clean In₂O₃(111), bixbyite (D5_3) structure, ligand transfer O* + SOBr2 → O-SOBr* + Br*, which hands Br to a top In atom (originally bonded to 5 O), 1.78 nm² cell
functional: transition-state theory on r2SCAN+rVV10
remark: not checked against measurements; the barrier may be largely the molecule's release from another site
log10(k/s⁻¹) from the adsorbed state at 150 °C: 6.9
log10(k/s⁻¹) from the adsorbed state at 250 °C: 8.1
log10(k/s⁻¹) from the adsorbed state at 350 °C: 8.9

ScAl [Pm3̄m, no. 221], vacancy-mediated migration of W, on Al's site, paired with a vacancy of Al
functional: optB86b-vdW on r2SCAN geometries
remark: not checked against measurements
binding energy of the solute–vacancy pair (positive values mean binding): -0.15 eV

polar orthorhombic (Pca21) HfO2 with Al on 12.5% of the cation sites and compensating vacancies on 3.12% of the O sites, clamped to the polar phase's (111) plane at -2% biaxial strain, in its own lowest orientation, one quasi-random Hf28Al4O62 cell
functional: r2SCAN+rVV10
mean q_B(Al): 2.59 e
mean q_B(Hf): 2.72 e
mean q_B(O): -1.39 e

wurtzite gallium mononitride, Fᵢ-Mn_Ga complex, charge +2, spin 1/2, about Cs symmetry, nucleus: Ga with 4 N at 1.93 to 2.00 Å, 3.21 Å from the atom with the most spin, mean of 2 alike
functional: HSE
remark: may be spin-contaminated; the isotropic part lacks core polarization
⁶⁹Ga isotropic hyperfine coupling: 36.1 MHz
⁶⁹Ga anisotropic hyperfine parameter b (A∥ = a + 2b): 1.75 MHz

the gas-phase silylation NbH3Cp2 + SiH4 → NbH2(SiH3)Cp2 + H2
functional: transition-state theory with Eckart tunneling on ωB97M-V//ωB97X-D3(BJ)
remark: not checked against measurements; a lower saddle may exist
log10 of the ratio of reaction rate to collision rate at 100 °C in the high-pressure limit: -33.3
log10 of the ratio of reaction rate to collision rate at 200 °C in the high-pressure limit: -27.2
log10 of the ratio of reaction rate to collision rate at 300 °C in the high-pressure limit: -23.2
log10 of the ratio of reaction rate to collision rate at 400 °C in the high-pressure limit: -20.3

aqueous conversion of [La(H3SiO4)2(H2O)6]⁺ (square antiprismatic, singlet, ligand bound by 2 O, protonated at O ×6) to [La(H3SiO4)2(H2O)4]⁺ (octahedral, singlet, ligand bound by 2 O, protonated at O ×6), balanced by liquid water; ligand, in any protonation state: silicate
functional: ωB97M-V/SMD//B3LYP-D4 with no outer waters
remark: not checked against measurements
standard Gibbs energy change at 25 °C: 18.6 kJ/mol

Co [Fm-3m], Mn-O pair (Mn on Co's site and interstitial O), 108-site supercell, 1.84 Å apart, sharing 3 host neighbours, O beside 3 Co
functional: r²SCAN
excess relaxation volume of the pair over the two separated defects combined: 1.0 Å3
maximum host-atom displacement: 0.35 Å
Bader charge on Mn: 0.70 e
minimum Mn-Co distance: 2.50 Å
off-center displacement of Mn: 0.04 Å
Bader charge on O: -1.07 e

β-Si₃N₄(0001) (6.0 NH₂/nm², 6.0 NH/nm²), C atom (in a molecule with no bond to the surface; bonded to 3 H and C; one of 4 alike) of intact adsorbed Si(OEt)4, coverage 0.67 per nm²
functional: HSE06 ΔSCF on r2SCAN+rVV10 geometries
remark: its lab check passed, but had no case like this
C 1s binding energy (referenced to the vacuum level of the adsorbate-free surface, calibrated to one measured line): 289.76 eV

α-cristobalite SiO2(101) with 4.9 single silanols per nm², etch step (*NH)SiF(CH3)2 + HF(g) + H2O(g) → *NH2 + H2O(g) + SiF2(CH3)2(g) (HF breaking the last Si-N back bond, with H2O as the proton's relay), 1.63 nm² cell
functional: HSE06-D3(BJ)//r2SCAN+rVV10 with a CCSD(T) cluster correction
remark: not checked against measurements
coadsorption energy E_coads of both reactant molecules (negative = bound): -1.19 eV
E_rxn (non-interacting products minus non-interacting reactants): -0.49 eV
adsorbed product complex energy with respect to the isolated reactants: -1.41 eV
energy cost of releasing both volatile products from the surface into the gas phase: 0.91 eV

extra O atom at an interstitial site near the amorphous HfO₂/amorphous InGaZnO₄ interface, 0.8 Å into the amorphous InGaZnO4 from interface 2, bonded to 1 Hf + 1 In + 1 O at charge +1, bonded to 1 Ga + 2 Hf at charge -2
functional: HISS
remark: one site in one model; a metastable level in HSE06; includes a wider rearrangement of the stack; the defect moves or rebonds away from this site; not converged with the cell's size; its depth differs with its charge; the same calculation in HSE06 missed its lab check
E_t − E_v (-1/-2), a-InGaZnO₄: 2.28 eV

a single Co adatom on Si(100)-(2×1), with one Cl on each dimer atom
functional: transition-state theory on r2SCAN+rVV10
remark: this method missed its lab check on barriers; it lies within the top layers, so is no ordinary adatom; the saddle lies beneath the surface; functionals disagree on its spin
site-to-site jump frequency per path along the easiest direction at 25 °C: 0.047 s⁻¹
site-to-site jump frequency per path along the easiest direction at 100 °C: 30 s⁻¹
site-to-site jump frequency per path along the easiest direction at 250 °C: 48000 s⁻¹
site-to-site jump frequency per path along the easiest direction at 400 °C: 2.9e+06 s⁻¹

amorphous In-Zn-O with In:Zn = 1:5, Zn atom (bonded to 4 O; 3.90 Å from the defect) at interstitial H (charge -1; as H on metal; nearest metals Zn at 1.7 Å, Zn at 1.7 Å, Zn at 2.9 Å, Zn at 3.1 Å and Zn at 3.2 Å)
functional: HSE06 on r2SCAN geometries
remark: such values missed their lab check; a learned potential made the glass; usually not the lowest form at this charge
C_Q(⁶⁷Zn): -26.7 MHz